Simulation summary

interstitial H near the interface of nitrided SiO2 on the polar faces of 4H-SiC, 1.2 Å into the amorphous SiO2 from interface 2, the C face, (000-1), of 4H-SiC against nitrided SiO2, bonded to 1 N at charge +1, bonded to 1 O at charge -1 | r2SCAN (remark: one site in one model; the H stays a proton, with its electrons on the stack's own atoms; its depth differs with its charge; the same calculation in HSE06 missed its lab check) | ε(+1/-1) − E_VBM, 4H-SiC: 1.63 eV
interstitial H near the interface of Al2O3 on 4H-SiC(0001), 1.2 Å into the amorphous Al2O3 from interface 1, the Si face, (0001), of 4H-SiC against Al2O3, bonded to 1 O at charge +1, bonded to 2 Al at charge -1 | r2SCAN (remark: one site in one model; the glass itself may hold the carrier; includes a wider rearrangement of the stack; its depth differs with its charge; the same calculation in HSE06 missed its lab check) | ε(+1/-1) − E_VBM, 4H-SiC: 2.04 eV